Crystal & Symmetry & System & Method & Remark & Result \\
\hline
Cs2KRbTeSe5 & Cm & - & PET-OMAD-S (machine-learned potential) & - & ΔEf -0.82 eV per atom \\
N6 Nb2 Ti3 V1 & Pmm2 & Sb(Nb) (site 1 of 2), 1/8 substitution & r²SCAN+D3(BJ)-ATM & - & DOS near EF (about ±0.4 eV) 0.442 states/eV per atom \\
Al1 Nb3 V8 & P3m1 & Al(Nb)^× (next to 1 Al, 3 Nb and 12 V), 36-site supercell & DFT-HSE06 & - & DOS near EF (about ±0.4 eV) 0.837 states/eV per atom \\
cubic indium germanate & - & Mn(Ge), 1/8 substitution & BEEF-vdW & - & net μ_spin per cell 3 μB; largest single-site spin moment (m_max) 2.762 μB \\
S3 Tl2 Zr1 & P2_1/m & - & DFT-HSE06 & - & calculated maximum gap around the Fermi energy 1.421 eV; calculated occupied-unoccupied gap 1.421 eV \\
Mo2 Se1 Te3 & Pm & two-dimensional structure, 1-layer-thick film & SG4 & - & calculated electronic band gap 0.00 eV \\
Ge1 Sn1 & P-4m2 & - & DFT-HSE06 & - & DOS near EF (about ±0.4 eV) 0.060 states/eV per atom \\
skutterudite rhodium triphosphide & - & V(P)^×, 32-site supercell & DFT-r2SCAN & - & mean outward relaxation of the nearest neighbours around the defect 0.050 Å; displacement d_max of the most displaced host atom 0.322 Å \\
HfZrCN & P3m1 & (11-20) surface, 6.4 Å film & BEEF-vdW & - & DOS near EF (about ±0.2 eV) 0.415 states/eV per atom \\
Cl2 I4 Rb2 Th1 & C2/m & V(Rb)^×, 36-site supercell & DFT-r2SCAN & - & displacement d_max of the most displaced host atom 0.246 Å \\
S2 Si1 Te3 Y6 & C2/m & - & PET-OMat-S (machine-learned potential) & without LO-TO splitting & maximum zone-center phonon frequency (no LO-TO splitting) 331 1/cm \\
Ag1 In1 S1 Te1 & I2_12_12_1 & Pb(In), 1/8 substitution & DFT-HSE06 & doubtful: it includes the strain energy of another functional's geometry & substitution energy E_sub 1.41 eV \\